First-principles data

When P63mc 4H-SiC with 1.56% substitution of Si by S (7.6×10²⁰ cm⁻³) (neutral charge state, periodic dopant images, hexagonal site coordinated by 4 C, cell held at the pristine r2SCAN lattice, point symmetry m (Cs), SOC neglected) is calculated with TASK on r2SCAN geometries (remark: not checked against measurements; another form is close in energy, and other methods may prefer it), the shift on doping of the fourth-lowest level into which the conduction band edge splits is 0.099 eV and the CB-edge spectral weight in the fourth-lowest split level is 17 %. When 4H-SiC (P63mc) doped with lead to 3.0×10²¹ cm⁻³ (6.25% of the silicon sites) (periodic neutral impurity centers of 3m symmetry, hexagonal site with a first shell of 4 C, pristine r2SCAN lattice vectors, non-SOC calculation) is calculated with TASK on r2SCAN geometries (remark: not checked against measurements; another form is close in energy, and other methods may prefer it; the conduction band edge is ill-defined), the shift on doping of the fourth-lowest level into which the conduction band edge splits is 0.596 eV and the CB-edge spectral weight in the fourth-lowest split level is 8 %. When 2H-WSe2 (P63/mmc) with Os on 4.17% of the W sites (6.7×10²⁰ cm⁻³) (bulk layered crystal, periodic array of neutral dopants, at the undoped r2SCAN+rVV10 lattice, site symmetry mm2, no spin-orbit coupling) is calculated with TASK on r2SCAN+rVV10 geometries (remark: not checked against measurements), the shift on doping of the fourth-lowest level into which the conduction band edge splits is 0.066 eV, the CB-edge spectral weight in the fourth-lowest split level is 14 %, the shift on doping of the fifth-lowest level into which the conduction band edge splits is 0.292 eV and the spectral weight of the fifth-lowest level into which the conduction band edge splits is 9 %. We ran TASK on r2SCAN+rVV10 geometries on 2H-MoSe2 (P63/mmc) with a substitutional Br_Se density of 6.7×10²⁰ cm⁻³ (2.08% of the Se sublattice) (layered bulk, periodic dopants (q = 0), undoped r2SCAN+rVV10 cell, w/o SOC) (remark: not checked against measurements; its carriers are neither clearly free nor bound; the conduction band edge is ill-defined) and found that its shift on doping of the fourth-lowest level into which the conduction band edge splits (majority spin) is 0.038 eV and its spectral weight of the fourth-lowest level into which the conduction band edge splits (majority spin) is 13 %.